First-principles data

Formula & Space group & Method & E_em(Mn²⁺) from r²SCAN+U [eV] \\
\hline
Cd₃Cl₈Mg & R-3m, No. 166 & r2SCAN+U, scaled to measurement & 1.88 \\